With RPBE//rev-vdW-DF2, we obtain for MoO2Br2* → MoO2Br* + Br* on Mo(110) precovered with 10.7 O/nm² (surface cell area 1.12 nm²) (remark: the layer rearranges into a higher form than its reference, and a lower one may exist; the layer has a lower arrangement that the search missed; the barrier may be too high, as the path starts above the reactants' lowest state) a reverse activation barrier from the separately adsorbed products of 1.27 eV.